First-principles data

LAK on r2SCAN geometries gives an O atom (bonded to 2 In, 1 Ga and 1 Zn at 1.86 to 2.41 Å) in amorphous multicomponent oxide with In, Ga and Zn cations in a mole ratio of 4:2:3 (quenched structure 6, no defects) (remark: such values missed their lab check; a learned potential made the glass) a C_Q(¹⁷O) of 1.54 MHz. HSE06 on r2SCAN geometries predicts that an O atom (bonded to 4 In; 3.95 Å from the defect) at an O vacancy (charge +2; the missing O was bonded to 4 In; nearest metals In at 2.1 Å, In at 2.4 Å, In at 2.5 Å, In at 2.6 Å and Zn at 3.7 Å) in amorphous multicomponent oxide with In, Ga and Zn cations in a mole ratio of 5:1:3 (remark: such values missed their lab check; a learned potential made the glass; the sign means little, as η is near 1) has a C_Q(¹⁷O) of 2.21 MHz. LAK on r2SCAN geometries gives an O atom (bonded to 1 In, 1 Ga and 1 Zn; 3.37 Å from the defect) at an O vacancy holding two H (charge 0; as two H on metals; the missing O was bonded to 2 In and 1 Ga; nearest metals In at 2.0 Å, Ga at 2.0 Å, In at 2.9 Å, Ga at 3.6 Å and Ga at 3.9 Å) in InGaZnO₄ in the amorphous phase (remark: such values missed their lab check; a learned potential made the glass; includes a lasting rearrangement of the glass) a C_Q(¹⁷O) of 5.42 MHz. LAK on r2SCAN geometries predicts that an O atom (bonded to 2 In, 1 Ga and 1 Zn; 3.23 Å from the defect) at an O vacancy (charge +2; the missing O was bonded to 4 In; nearest metals In at 2.4 Å, In at 2.6 Å, In at 2.6 Å, In at 2.7 Å and Ga at 3.8 Å) in amorphous multicomponent oxide with In, Ga and Zn cations in a mole ratio of 3:2:1 (remark: such values missed their lab check; a learned potential made the glass) has a C_Q(¹⁷O) of 2.02 MHz. r²SCAN gives an O atom (bonded to 1 In and 2 Ga; 3.94 Å from the defect) at an O vacancy (charge 0; the missing O was bonded to 2 In, 1 Ga and 1 Zn; nearest metals In at 1.8 Å, In at 1.9 Å, Ga at 2.2 Å, Zn at 2.5 Å and Ga at 3.6 Å) in amorphous multicomponent oxide with In, Ga and Zn cations in a mole ratio of 1:3:2 (remark: such values missed their lab check; a learned potential made the glass) a C_Q(¹⁷O) of 5.43 MHz and a quadrupolar asymmetry parameter ηQ of 0.36. r²SCAN predicts that an O atom (bonded to 2 In and 1 Zn; to 2 In and 2 Zn without the defect; 1.66 Å from the defect) at interstitial H (charge +1; as a hydroxyl; nearest metals Zn at 2.3 Å, Ga at 2.4 Å, Zn at 2.9 Å, Zn at 3.0 Å and In at 3.0 Å) in amorphous In-Ga-Zn oxide (In:Ga:Zn = 2:1:1) (remark: such values missed their lab check; a learned potential made the glass; the structure isn't a minimum in HSE06) has a C_Q(¹⁷O) of -3.05 MHz and a quadrupolar asymmetry parameter ηQ of 0.69. LAK on r2SCAN geometries predicts that an O atom (bonded to 4 In; 2.51 Å from the defect) at an O vacancy holding one H (charge +1; as H on metal; the missing O was bonded to 4 In; nearest metals In at 2.0 Å, In at 2.3 Å, In at 2.4 Å, In at 2.4 Å and In at 3.4 Å) in amorphous multicomponent oxide with In, Ga and Zn cations in a mole ratio of 3:1:2 (remark: such values missed their lab check; a learned potential made the glass; the structure isn't a minimum in HSE06; includes a lasting rearrangement of the glass) has a C_Q(¹⁷O) of 2.23 MHz. r²SCAN predicts that an O atom (bonded to 2 In, 1 Ga and 1 Zn; 3.74 Å from the defect) at interstitial H (charge +1; as a hydroxyl; nearest metals In at 2.6 Å, Zn at 2.6 Å, In at 2.7 Å, In at 2.8 Å and Ga at 3.2 Å) in amorphous multicomponent oxide with In, Ga and Zn cations in a mole ratio of 4:1:1 (remark: such values missed their lab check; a learned potential made the glass) has a C_Q(¹⁷O) of 1.97 MHz and a quadrupolar asymmetry parameter ηQ of 0.33. r²SCAN gives an O atom (bonded to 2 Ga and 1 Zn at 1.89 to 2.03 Å) in gallium zinc oxide (amorphous, 2 Ga per 1 Zn) (quenched structure 1, no defects) (remark: such values missed their lab check; a learned potential made the glass) a C_Q(¹⁷O) of 3.79 MHz and a quadrupolar asymmetry parameter ηQ of 0.46. LAK on r2SCAN geometries gives an O atom (bonded to 3 In and 1 Zn; 3.64 Å from the defect) at an O vacancy (charge +2; the missing O was bonded to 3 In; nearest metals In at 2.2 Å, In at 2.9 Å, In at 3.0 Å, Zn at 3.1 Å and Ga at 3.6 Å) in amorphous multicomponent oxide with In, Ga and Zn cations in a mole ratio of 2:1:2 (remark: such values missed their lab check; a learned potential made the glass) a C_Q(¹⁷O) of -3.83 MHz. LAK on r2SCAN geometries predicts that an O atom (bonded to 1 In and 3 Zn; 3.21 Å from the defect) at an O vacancy (charge 0; the missing O was bonded to 1 In, 1 Ga and 2 Zn; nearest metals Ga at 1.7 Å, In at 1.9 Å, Zn at 2.0 Å, Zn at 2.6 Å and Ga at 2.8 Å) in amorphous multicomponent oxide with In, Ga and Zn cations in a mole ratio of 2:1:3 (remark: such values missed their lab check; a learned potential made the glass; it may ionize in a larger cell) has a C_Q(¹⁷O) of -3.16 MHz. HSE06 on r2SCAN geometries predicts that an O atom (bonded to 3 Ga at 1.88 to 1.91 Å) in amorphous multicomponent oxide with In, Ga and Zn cations in a mole ratio of 2:2:1 (quenched structure 1, no defects) (remark: such values missed their lab check; a learned potential made the glass) has a C_Q(¹⁷O) of 5.99 MHz. r2SCAN with semicore states gives an O atom (bonded to 1 In and 2 Ga at 1.83 to 2.12 Å) in indium gallium oxide (amorphous, 1 In per 5 Ga) (quenched structure 1, no defects) (remark: such values missed their lab check; a learned potential made the glass) a C_Q(¹⁷O) of 5.46 MHz. HSE06 on r2SCAN geometries gives an O atom (bonded to 3 Zn; 2.51 Å from the defect) at an O vacancy (charge +2; the missing O was bonded to 1 Ga and 3 Zn; nearest metals Ga at 2.1 Å, Zn at 2.2 Å, Zn at 2.4 Å, Zn at 3.1 Å and Zn at 3.1 Å) in gallium zinc oxide (amorphous, 1 Ga per 2 Zn) (remark: such values missed their lab check; a learned potential made the glass) a C_Q(¹⁷O) of 4.79 MHz. r²SCAN predicts that an O atom (neighbours In at 2.11 Å (which has 6 O), In at 2.12 Å (4 O), In at 2.20 Å (5 O), In at 2.20 Å (6 O); 2.68 Å from the defect) at an O vacancy holding one H (charge +1; as H on metal; the missing O was bonded to 4 In; nearest metals In at 2.2 Å, In at 2.2 Å, In at 2.3 Å, In at 2.3 Å and In at 3.4 Å) in amorphous In-Ga-Zn oxide (In:Ga:Zn = 10:1:1) (remark: such values missed their lab check; a learned potential made the glass) has a C_Q(¹⁷O) of -2.05 MHz and a quadrupolar asymmetry parameter ηQ of 0.74. LAK on r2SCAN geometries predicts that an O atom (bonded to 1 Ga and 2 Zn; 2.35 Å from the defect) at an O vacancy (charge 0; the missing O was bonded to 1 In and 2 Ga; nearest metals Ga at 1.4 Å, In at 1.7 Å, Ga at 2.9 Å, Zn at 3.3 Å and Ga at 3.4 Å) in amorphous multicomponent oxide with In, Ga and Zn cations in a mole ratio of 1:2:1 (remark: such values missed their lab check; a learned potential made the glass) has a C_Q(¹⁷O) of -3.05 MHz.